When N(O) in bixbyite indium oxide in Ia3̄, no. 206 (defect charge of -1) is calculated with HSE06, the on-site spring constant k_min of nitrogen in the most compliant direction is 13.8 eV/Å², the middle eigenvalue of the on-site force-constant matrix of N is 14.7 eV/Å² and the on-site force constant of N along the stiffest direction is 23.2 eV/Å². When Nᵢ in zinc blende boron phosphide in F4̄3m, no. 216 (defect charge of -1) is calculated with r2SCAN (remark: rough, as an atom is too loosely held to be harmonic), the on-site spring constant k_min of nitrogen in the most compliant direction is 1.3 eV/Å², the middle eigenvalue of the on-site force-constant matrix of N is 9.9 eV/Å² and the on-site force constant of N along the stiffest direction is 81.3 eV/Å².